Simulation summary

## amorphous ternary oxide containing indium and zinc in a mole ratio of 5 to 1, In atom (bonded to 5 O at 2.09 to 2.19 Å), pristine, quenched model 2
DFT-r2SCAN results
remark: such values missed their lab check, which had only other elements; a learned potential made the glass
C_Q (e²qQ/h) of ¹¹⁵In: 239 MHz
asymmetry η$_{Q}$ of the quadrupole coupling tensor: 0.68

## amorphous InGaZnO4, In atom (with a share of the trapped electrons; neighbours O at 2.13, 2.18, 2.22 and 2.23 Å; nearest metal Ga at 2.63 Å; 2.56 Å from the defect) at interstitial H (charge -1; as a hydroxyl; nearest metals Zn at 2.3 Å, Ga at 2.3 Å, In at 2.6 Å, Ga at 2.7 Å and Ga at 3.2 Å)
DFT-r2SCAN results
remark: such values missed their lab check, which had only other elements; a learned potential made the glass; it may ionize in a larger cell; metals trap two of the electrons, and in HSE06 such forms are almost never as stable as charge +1; includes a lasting rearrangement of the glass; the sign means little, as η is near 1
C_Q (e²qQ/h) of ¹¹⁵In: 214 MHz
asymmetry η$_{Q}$ of the quadrupole coupling tensor: 0.82

## In$_{2}$O$_{3}$ in the amorphous phase, In atom (bonded to 5 O; 2.14 Å from the defect) at an O vacancy (charge +2; the missing O was bonded to 4 In; nearest metals In at 2.1 Å, In at 2.2 Å, In at 2.3 Å, In at 2.7 Å and In at 3.5 Å)
LAK on r2SCAN geometries results
remark: such values missed their lab check, which had only other elements; a learned potential made the glass; the structure isn't a minimum in HSE06; includes a lasting rearrangement of the glass
C_Q (e²qQ/h) of ¹¹⁵In: -173 MHz

## a-In–Ga–Zn–O with cation ratio In:Ga:Zn = 4:1:1, In atom (bonded to 6 O and 1 H; to 6 O without the defect; 2.16 Å from the defect) at interstitial H (charge -1; as H on metal; nearest metals In at 1.9 Å, In at 2.2 Å, In at 2.5 Å, In at 2.6 Å and Zn at 3.2 Å)
HSE06 on r2SCAN geometries results
remark: such values missed their lab check, which had only other elements; a learned potential made the glass; usually not the lowest form at this charge; includes a lasting rearrangement of the glass
C_Q (e²qQ/h) of ¹¹⁵In: -168 MHz

## amorphous In-Ga-Zn oxide (In:Ga:Zn = 10:1:1), In atom (bonded to 4 O; 3.08 Å from the defect) at an O vacancy holding one H (charge +1; as H on metal; the missing O was bonded to 3 In; nearest metals In at 2.0 Å, In at 2.3 Å, In at 2.4 Å, In at 3.1 Å and In at 3.6 Å)
DFT-r2SCAN results
remark: such values missed their lab check, which had only other elements; a learned potential made the glass
C_Q (e²qQ/h) of ¹¹⁵In: 166 MHz
asymmetry η$_{Q}$ of the quadrupole coupling tensor: 0.53

## a-In–Ga–Zn–O with cation ratio In:Ga:Zn = 2:1:1, In atom (bonded to 6 O; 3.95 Å from the defect) at interstitial H (charge +1; as a hydroxyl; nearest metals Zn at 2.5 Å, In at 2.6 Å, In at 2.7 Å, In at 2.9 Å and In at 3.2 Å)
HSE06 on r2SCAN geometries results
remark: such values missed their lab check, which had only other elements; a learned potential made the glass; the sign means little, as η is near 1
C_Q (e²qQ/h) of ¹¹⁵In: -228 MHz

## amorphous In-Ga oxide (In:Ga = 3:1), In atom (bonded to 5 O; 3.49 Å from the defect) at an O vacancy (charge 0; the missing O was bonded to 1 In and 2 Ga; nearest metals Ga at 1.6 Å, Ga at 1.9 Å, In at 2.0 Å, Ga at 3.2 Å and In at 3.2 Å)
DFT-r2SCAN results
remark: such values missed their lab check, which had only other elements; a learned potential made the glass
C_Q (e²qQ/h) of ¹¹⁵In: 242 MHz
asymmetry η$_{Q}$ of the quadrupole coupling tensor: 0.61

## amorphous In-Ga-Zn oxide (In:Ga:Zn = 5:1:6), In atom (bonded to 5 O; 2.73 Å from the defect) at interstitial H (charge +1; as a hydroxyl; nearest metals Zn at 2.6 Å, In at 2.7 Å, In at 2.7 Å, In at 2.9 Å and Zn at 2.9 Å)
LAK on r2SCAN geometries results
remark: such values missed their lab check, which had only other elements; a learned potential made the glass
C_Q (e²qQ/h) of ¹¹⁵In: -185 MHz

## a-In–Ga–Zn–O with cation ratio In:Ga:Zn = 3:1:2, In atom (bonded to 6 O; 3.72 Å from the defect) at interstitial H (charge +1; as a hydroxyl; nearest metals Ga at 2.4 Å, In at 2.6 Å, In at 2.6 Å, Zn at 2.7 Å and In at 2.8 Å)
DFT-r2SCAN results
remark: such values missed their lab check, which had only other elements; a learned potential made the glass
C_Q (e²qQ/h) of ¹¹⁵In: 260 MHz
asymmetry η$_{Q}$ of the quadrupole coupling tensor: 0.34

## amorphous ternary oxide containing indium and zinc in a mole ratio of 1 to 3, In atom (bonded to 5 O; 3.60 Å from the defect) at an O vacancy (charge 0; the missing O was bonded to 3 In and 1 Zn; nearest metals In at 2.0 Å, In at 2.0 Å, In at 2.7 Å, Zn at 2.7 Å and Zn at 2.9 Å)
DFT-r2SCAN results
remark: such values missed their lab check, which had only other elements; a learned potential made the glass; it may ionize in a larger cell
C_Q (e²qQ/h) of ¹¹⁵In: 247 MHz
asymmetry η$_{Q}$ of the quadrupole coupling tensor: 0.35

## a-In–Ga–Zn–O with cation ratio In:Ga:Zn = 4:2:3, In atom (bonded to 6 O; 3.99 Å from the defect) at an O vacancy (charge +2; the missing O was bonded to 3 In and 1 Ga; nearest metals In at 2.0 Å, In at 2.4 Å, In at 2.7 Å, Ga at 2.9 Å and In at 3.2 Å)
HSE06 on r2SCAN geometries results
remark: such values missed their lab check, which had only other elements; a learned potential made the glass
C_Q (e²qQ/h) of ¹¹⁵In: -135 MHz

## amorphous ternary oxide containing indium and zinc in a mole ratio of 2 to 1, In atom (bonded to 5 O; 3.92 Å from the defect) at interstitial H (charge -1; as H on metal; nearest metals In at 1.9 Å, In at 2.1 Å, In at 3.6 Å, In at 3.7 Å and In at 3.8 Å)
LAK on r2SCAN geometries results
remark: such values missed their lab check, which had only other elements; a learned potential made the glass; usually not the lowest form at this charge; the sign means little, as η is near 1
C_Q (e²qQ/h) of ¹¹⁵In: 270 MHz

## amorphous In-Ga-Zn oxide (In:Ga:Zn = 2:1:2), In atom (bonded to 4 O and 1 H; to 5 O without the defect; 1.89 Å from the defect) at an O vacancy holding one H (charge -1; as H on metal; the missing O was bonded to 3 In and 1 Ga; nearest metals Ga at 1.6 Å, In at 2.2 Å, In at 2.4 Å, In at 2.5 Å and Ga at 3.4 Å)
LAK on r2SCAN geometries results
remark: such values missed their lab check, which had only other elements; a learned potential made the glass; the structure isn't a minimum in HSE06; it may ionize in a larger cell; metals trap two of the electrons, and in HSE06 such forms are almost never as stable as charge +1
C_Q (e²qQ/h) of ¹¹⁵In: 184 MHz

## a-In–Ga–Zn–O with cation ratio In:Ga:Zn = 5:1:3, In atom (bonded to 5 O at 2.03 to 2.25 Å), pristine, quenched model 4
LAK on r2SCAN geometries results
remark: such values missed their lab check, which had only other elements; a learned potential made the glass
C_Q (e²qQ/h) of ¹¹⁵In: -302 MHz